We ran DFT-PBEsol on SnGe [No. 12] and found that its mean atomic volume is 28.5 Å³ per atom. We ran DFT-HSE06 on Na₃TeO₄Cl [No. 215] and found that its mean atomic volume is 18.1 Å³ per atom. We ran MACE-MPA-0 (machine-learned potential) on Cu₂Ni₃Y [No. 191] (remark: without LO-TO splitting) and found that its highest optical phonon frequency at Γ is 277 cm-1. When Ni₂Co [No. 139] is calculated with mBEEF, the average DOS within approximately ±0.2 eV of the Fermi level is 0.741 states/eV per atom, the average electron speed at the Fermi level is 4.049 10⁵ m/s, the spin polarization near the Fermi level is -60.04 % and the max. atomic spin moment m_s is 1.918 μ_B. When ZrHfGe₂O₈ [No. 65] is calculated with DFT-PBEsol, the ε(0) is 23.1. We ran rVV10 on PbAt₂ [No. 36] and found that its mean atomic volume is 45.2 Å³ per atom. When Cr2Ta2C3 [C2/m] is calculated with DFT-r2SCAN, the mean atomic volume is 10.8 Å³ per atom. We ran r2SCAN+rVV10 on Ga₃Fe₂Ti₃ [No. 189] and found that its mean atomic volume is 14.1 Å³ per atom.